Calculated properties

According to RPBE-D3//r²SCAN+rVV10, BuOH adsorbed on amorphous SiO2 with 4.1 F per nm² (molecular adsorption, coverage 0.69 nm⁻²) (remark: not checked against measurements; one small patch, and a learned potential made the glass; the surface is metastable, as it has a lower form) has an adsorption energy (negative if bound) of -0.57 eV. At the r2SCAN level, an O atom (bonded to 2 In, 1 Ga and 1 Zn; 2.50 Å from the defect) at an O vacancy (charge +2; the missing O was bonded to 1 In, 1 Ga and 2 Zn; nearest metals Zn at 2.0 Å, Ga at 2.1 Å, Zn at 2.1 Å, In at 2.9 Å and Zn at 3.1 Å) in low-density non-crystalline InGaZnO4 (mass density 4.75 g/cm³) (remark: not checked against measurements; a learned potential made the glass; without the cell's charged background, about 0.2 eV higher per unit of positive charge; with the core hole its sign may differ) shows an initial-state oxygen 1s core-electron binding energy minus its mean value in the film without defects of 1.01 eV and an O 1s BE shift (initial state only, same atom, defective minus pristine) of 0.44 eV.